First-principles data

calcium pyroniobate in C2/m, no. 12; DD-r²SCANH; calculated band gap E_g: 7.2 eV [measured: Ca2Nb2O7 (phase not stated): band gap = 4.3 eV (powder)]
K2Ca2AsP in P-4m2; HSEsol+SOC; calculated band gap E_g: 1.9 eV